According to HSE06 + Boltzmann transport with a constant mean free path, HfReSi (P-62m) (r2SCAN-relaxed structure) (remark: the same calculation in r2SCAN missed its lab check; so anisotropic that a polycrystal's value can lie far from the mean) has an ordinary weak-field Hall coefficient at 295 K (negative if electron-like) (field along a) of 12.9 ×10⁻¹⁰ m³/C, an ordinary weak-field Hall coefficient at 295 K (negative if electron-like) (field along c) of 18.3 ×10⁻¹⁰ m³/C and an ordinary weak-field Hall coefficient at 295 K (negative if electron-like) (averaged over directions) of 14.7 ×10⁻¹⁰ m³/C.
At the r2SCAN ΔSCF on r2SCAN+rVV10 geometries level, an N atom (bonded to 2 H and C, and to Al of the surface) of intact adsorbed aniline on amorphous Al2O3 bearing 7.2 fluorine atoms per square nanometer (coverage 0.90 × 10¹⁴ cm⁻²) (remark: its lab check passed, but had no case like this; one small patch, and a learned potential made the glass; the surface is metastable, as it has a lower form; a bond of the surface opens) shows a core-level N 1s binding energy (from the vacuum level of the adsorbate-free surface, calibrated to one measured line) of 407.25 eV.
At the r2SCAN+rVV10 level, an Al atom (bonded to 3 Cl, and to 2 Si and 2 Ti of the surface) of intact adsorbed AlCl3 on bare TiSi2 (001) substrate (C54 phase) (coverage 0.64 × 10¹⁴ cm⁻²) (remark: the thin slab distorts; the surface is metastable, as it has a lower form; at best metastable, as a reacted form is lower; a bond of the surface opens) shows a height above the adsorbate-free surface's top heavy atom of 1.3 Å.
According to RPBE//r2SCAN+rVV10, the etch step (*O)3Si(CH3) + HF(g) → (*O)3SiF + CH4(g) (HF replacing CH3) on hydroxylated α-cristobalite SiO2(101) (4.9 OH/nm², single silanols) (cell area 1.63 nm²) (remark: r2SCAN+rVV10 missed its lab check on barriers) has an activation barrier (from the adsorbed state) of 2.18 eV, a transition-state energy (relative to the separated reactants) of 1.88 eV and a reverse barrier (from the adsorbed products) of 3.25 eV.
According to r2SCAN, a freestanding 2.23 nm thick membrane with (110) surface orientation, made of Mo (Im-3m) (number of atomic layers N = 10) has a relaxed interlayer spacing (layers 1 and 2 from the top) of 2.121 Å, a relaxed interlayer spacing (layers 2 and 3 from the top) of 2.245 Å and a relaxed interlayer spacing (layers 3 and 4 from the top) of 2.234 Å.
At the ωB97M-V//ωB97X-D3(BJ) level, the gas-phase dissociation GaCl2(NMe2)⁻ → GaCl2 + NMe2⁻ (remark: not checked against measurements) shows a dissociation energy at 0 K of 3.85 eV.
According to DLPNO-CCSD(T)/CBS//B3LYP-D4 plus ωB97M-V/SMD solvation, the NH3-facilitated reaction of water with Si(OH)3-F that breaks the Si–F bond in aqueous solution (microsolvated by 3 extra waters, 1 mol/L etchant, associative route) (remark: this method missed its lab check) has a Gibbs energy barrier at 25 °C (largest rise from the reactants or any minimum reached first) of 43.3 kJ/mol and a log10 of the Eyring rate per bond in s⁻¹ (25 °C, 1 mol/L of etchant) of 5.2.
At the harmonic transition-state theory on RPBE//rev-vdW-DF2 level, the H-transfer step from adsorbed CNH to the Cu(111) surface, CNH* → CN* + H* shows a log10 of the forward rate constant in s⁻¹ (200 °C) of 2.8, a log10 of the forward rate constant in s⁻¹ (300 °C) of 4.6, a log10 of the forward rate constant in s⁻¹ (400 °C) of 5.8 and a log10 of the backward rate constant in s⁻¹ (300 °C, per site at unit coverages) of 2.3.
At the B3LYP-D4/C-PCM level, the intermediate in the aqueous cleavage of the Si-C bond of SiF3-CH3 (a cluster model of a low-k organosilicate) by OH⁻ with N(CH3)4⁺ (3 further explicit waters, etchant at 1 mol/L, its parts already together, associative path; at this point: adduct) shows a Si-C distance (bond to the leaving group) of 1.867 Å, a Si-O distance (new bond) of 1.686 Å and an angle between the new bond and the bond to the leaving group of 124 degrees.
According to B2GP-PLYP-D3(BJ)//ωB97X-D3(BJ), the gas-phase dissociative ionization e⁻ + CuH(acac) → Cu(acac) + H⁺ + 2 e⁻ (acac: acetylacetonato) (remark: not checked against measurements) has a thermochemical threshold energy at 0 K of 14.76 eV.
At the r2SCAN-D4/SMD//B3LYP-D4 level, aqueous Si-N scission with HF as the etching species (Si(CH3)3-NHSiH3 cluster for SiCN) (microsolvated by 3 extra waters, 1 mol/L etchant, associative route) (remark: this method missed its lab check; the change with temperature is unreliable; ωB97M-V's Si-N barriers are far below those from measured etch rates) shows a log10 of the Eyring rate per bond in s⁻¹ (80 °C, 1 mol/L of etchant) of 4.9.
At the r2SCAN-D4//ωB97X-D3(BJ) level, the gas-phase ion-pair dissociation e⁻ + TaOCl → TaO⁺ + Cl⁻ + e⁻ (remark: not checked against measurements; a ground state's spin is unsure; lacks the spin-orbit correction) shows a thermochemical threshold energy at 0 K of 8.93 eV.
At the HSE06 level, N occupying the oxygen site in amorphous 3:1:1 In-Ga-Zn oxide (site-averaged) (remark: a learned potential made the glass; not checked against measurements, and a related check on crystals missed) shows a reaction energy of filling the O vacancy (negative if favourable) (from ½N2, charge 0 when empty and -1 when filled, Fermi level at the conduction band minimum) of 0.80 eV.
At the PBEsol + Boltzmann transport with a constant mean free path level, NbPtSi (Pnma) (r2SCAN structure, axes b < a < c) (remark: the same calculation in r2SCAN missed its lab check) shows an apparent carrier density from the size of the mean Hall coefficient at 295 K of 1.81 ×10²² cm⁻³ and a Hall mobility at 295 K per nm of mean free path of 1.74 cm²/(V s).
At the r2SCAN level, an O atom (bonded to 3 Ga; to 1 In and 2 Ga without the defect; 3.14 Å from the defect) at interstitial H (charge -1; as a hydroxyl; nearest metals Ga at 2.4 Å, In at 2.7 Å, In at 2.8 Å, In at 2.8 Å and In at 3.2 Å) in amorphous In-Ga oxide (In:Ga = 2:1) (remark: not checked against measurements; a learned potential made the glass; it may ionize in a larger cell; metals trap two of the electrons, and in HSE06 such forms are almost never as stable as charge +1; without the cell's charged background, about 0.2 eV higher per unit of positive charge; with the core hole its sign may differ) shows an initial-state O 1s binding-energy shift (relative to its element's mean in the defect-free film) of 0.48 eV and an initial-state O 1s binding-energy shift (relative to the same atom without the defect) of 0.35 eV.
According to r2SCAN on r2SCAN+rVV10 geometries, the reaction Ge-S + H2O → Ge-OH + H-S of one molecule with one Ge-S bond in vitreous GeS2 (for one representative 2.23 Å Ge–S bond, attacked Ge coordinated by 4 S, leaving S by 2 Ge, Ge–S–Ge angle 109°) (remark: barely checked against measurements; a learned potential made the glass; probably about 0.2 eV too low, to judge by coupled cluster on molecules) has a transition-state energy (relative to the free gas and the empty glass) of 0.95 eV.
At the binary-encounter-Bethe (BEB) theory on Hartree-Fock orbitals with an ωB97M-V threshold level, gaseous GaH(OH) (name: hydrido(hydroxo)gallium) (remark: not checked against measurements) shows a peak total electron-impact ionization cross section of 5.26 Å² and an electron energy at the peak of the ionization cross section of 81 eV.
At the r2SCAN-D4/SMD//B3LYP-D4 with 12 explicit outer waters level, the aqueous equilibrium C2H3N3 ⇌ C2H2N3⁻ + H⁺ (ligand, in any protonation state: 1,2,3-triazole) (remark: the method's mean absolute error on like measurements is 2.0 log units) shows a pKa at 25 °C of 7.2.
At the r2SCAN+rVV10 level, the reaction O-H* + MoO2Cl2 → O-MoO2Cl* + HCl (first ligand exchange) on TiN(111), with a full layer of O in the places of the next N, and H on one O in three (0.93 nm² supercell) (remark: the path was followed in a higher electronic state) shows a zero-point correction to the activation barrier (from the adsorbed state) of -0.09 eV and a zero-point correction to the adsorption energy before reaction of 0.00 eV.
According to ωB97X-D3(BJ), gaseous AlH2(OtBu) (name: (tert-butoxo)dihydridoaluminium) has a zero-point energy of 3.819 eV.
At the transition-state theory on rev-vdW-DF2//r2SCAN+rVV10 (no better than guessing on published processes) level, the initial uptake of RuO4 after the inhibitor pyrrole (100 Pa; a layer with a one-molecule gap in each cell wherever it stays) on clean (111) surface of copper in comparison with amorphous SiO2 bearing 4.1 OH per square nanometer (partial pressure of the precursor: 10 Pa) (remark: this method missed its lab check on sticking probabilities; first steps on ideal surfaces, not a film's selectivity; one patch of a glass that a learned potential made; the limits are for a further step that takes 1 s or no time; the slab has a lower form; this approach missed its lab check on selectivity; uptake on Cu(111) is rough; uptake on SiO2 is rough) shows a lower limit of log10 of the uptake rate on Cu(111) over that on SiO2 (150 °C) of 12.2, a lower limit of log10 of the uptake rate on Cu(111) over that on SiO2 (250 °C) of 10.7, a lower limit of log10 of the uptake rate on Cu(111) over that on SiO2 (350 °C) of 9.6, a upper limit of log10 of the uptake rate on Cu(111) over that on SiO2 (150 °C) of 24.7, a upper limit of log10 of the uptake rate on Cu(111) over that on SiO2 (250 °C) of 23.1 and a upper limit of log10 of the uptake rate on Cu(111) over that on SiO2 (350 °C) of 21.9.
According to ωB97X-D3(BJ), the vapor-phase conversion of RuCl2(CO)2 into RuH(NH2)Cl2(CO)2 via NH3 oxidative addition has a N-H distance (broken bond, in the product) of 2.37 Å, a N-H Mayer bond order (broken bond, in the product) of 0.08, a Ru-N distance (new bond in the product) of 1.85 Å, a Ru-N Mayer bond order (new bond in the product) of 1.22, a Ru-H distance (new bond in the product) of 1.57 Å and a Ru-H Mayer bond order (new bond in the product) of 0.83.
According to ωB97M-V/SMD//B3LYP-D4 with 12 explicit outer waters, the aqueous equilibrium [Zn(H2O)6]²⁺ + C3H10N2 ⇌ [Zn(C3H10N2)(H2O)4]²⁺ + 2 H2O (ligand, in any protonation state: 1,3-diaminopropane) (remark: this method missed its lab check; the method's mean absolute error on like measurements is 1.8 log units) has a log10 of the binding constant at 25 °C of 8.7 and a standard Gibbs energy of reaction at 25 °C of -49.6 kJ/mol.
At the PBE0-D3(BJ)//ωB97X-D3(BJ) level, gaseous NbO (name: niobium monoxide) (remark: not checked against measurements) shows a vertical ionization energy of 7.31 eV, a vertical electron affinity of 0.92 eV, an adiabatic electron affinity of 0.93 eV and an anion vertical detachment energy of 0.95 eV.